Simulation summary

crystal; space group; case; theory; remark; result
4H-SiC; P63mc; Al on Si's site next to Be on Si's site, 4H polytype, charge 0, spin 1/2, on the hexagonal site of Si and the quasi-cubic site of Si, about Cs symmetry, nucleus: Si with 4 C at 1.87 to 1.91 Å, 1.87 Å from the atom with the most spin, mean of 2 alike; hybrid DFT (HSE06); "the ground state is unsure; may be spin-contaminated"; "Voronoi spin population of the atom 0.004 electrons; s-orbital spin population in the atom's PAW sphere -0.002 electrons; local p-channel spin population (PAW-sphere projection) -0.003 electrons; d-orbital spin population in the atom's PAW sphere 0.007 electrons"
monoclinic HfO2; -; Mg(Hf)-Sc(Hf) complex, charge 0, spin 1/2, about C1 symmetry, nucleus: Hf with 7 O at 2.05 to 2.31 Å, 3.12 Å from the atom with the most spin; PBEsol on HSE06 geometries; -; Voronoi spin population of the atom -0.004 electrons
diamond cubic Si; Fd-3m; Pt(Si)-Te(Si) complex, charge +1, spin 1/2, about Cs symmetry, nucleus: Si with 1 Pt at 2.32 Å and 3 Si at 2.33 to 2.41 Å, 2.32 Å from the atom with the most spin, mean of 2 alike; hybrid DFT (HSE06); -; "Voronoi spin population of the atom 0.065 electrons; s-orbital spin population in the atom's PAW sphere 0.003 electrons; local p-channel spin population (PAW-sphere projection) 0.015 electrons; d-orbital spin population in the atom's PAW sphere 0.004 electrons"
monoclinic ZrO2; P21/c; Cr on Zr's site, charge -1, spin 3/2, about C1 symmetry, nucleus: Zr with 7 O at 2.05 to 2.27 Å, 3.12 Å from the atom with the most spin; r2SCAN on HSE06 geometries; -; Voronoi spin population of the atom 0.003 electrons
α-Ge; -; In(Ge)-Va(Ge) complex, at the measured lattice, charge -2, spin 1/2, about C2h symmetry, nucleus: Ge with 3 Ge at 2.46 to 2.49 Å and 1 In at 2.83 Å, 3.74 Å from the atom with the most spin, mean of 2 alike; r2SCAN on HSE06 geometries; "probably depends on the cell's size; sensitive to the k-mesh"; Voronoi spin population of the atom -0.001 electrons
HfZrO4; Pc; La(Hf)-Si(Hf) complex, polar orthorhombic phase, Hf and Zr in alternate (001) planes, charge 0, spin 1/2, about C1 symmetry, nucleus: Si with 4 O at 1.66 to 1.69 Å, part of the defect, 3.0 Å from the atom with the most spin; PBEsol on HSE06 geometries; a lower, rearranged state exists; Voronoi spin population of the atom -0.001 electrons
alpha-Al2O3; -; Rh(i) center, charge 0, spin 1/2, about C1 symmetry, nucleus: Rh with 5 O at 2.03 to 2.41 Å and 1 Al at 2.16 Å, part of the defect and with the most spin; r2SCAN on HSE06 geometries; -; Voronoi spin population of the atom 0.801 electrons
zinc-blende GaAs; F-43m; Ga on As's site next to Si on As's site, charge 0, spin 1/2, about C1 symmetry, nucleus: Ga with 3 As at 2.42 to 2.49 Å and 1 Ga at 2.50 Å, 2.5 Å from the atom with the most spin; PBEsol on HSE06 geometries; sensitive to the k-mesh; Voronoi spin population of the atom 0.077 electrons